DFT results

Within r2SCAN+rVV10, non-crystalline Ge0.4Sb0.11Se0.49 (remark: a learned potential made the glass) is found to have a ρ of 4.887 g/cm^3, an E of 28.1 GPa, a CN_avg of 2.92, a bond length averaged over all bonds of 2.514 Å and an energy of formation of -0.113 eV atom⁻¹. non-crystalline In0.45Zn0.39Ga0.1Ge0.06O1.335 was studied in r2SCAN+rVV10 (remark: a learned potential made the glass), where its ρ equals 6.175 g/cm^3, its E equals 106 GPa, its average cation coordination number equals 4.93, its bond length averaged over all bonds equals 2.061 Å and its energy of formation equals -1.73 eV atom⁻¹.